SrMgTiPt2 (1 0 0) in #119, 8.5-Å-thick slab by DFT-HSE06 (remark: doubtful: it includes the strain energy of another functional's geometry) → E_surf 1.1 J/m2
Mg2PtSn in P63/mmc, (0001) surface, 12.6 Å film by PET-OMat-S (machine-learned potential) → E_surf 0.8 J/m2
inverse Heusler Mn2CoGa (1 1 0) in #216, 8.0-Å-thick slab by DFT-HSE06 (remark: doubtful: it includes the strain energy of another functional's geometry) → E_surf 1.3 J/m2
BaPd2Au (11-20) in #166, 4.6-Å-thick slab by DFT-HSE06 (remark: doubtful: it includes the strain energy of another functional's geometry) → E_surf 0.9 J/m2